First-principles data

[DFT (PBEsol)] In₃Rh (space group Cmcm, no. 63): volume = 20.2 Å³ per atom
[MACE-MPA-0 (machine-learned potential)] CdCu₂GeS₂Te₂ (space group Ama2, no. 40), under biaxial strain of +0.8% in the (100) plane: volume = 24.9 Å³ per atom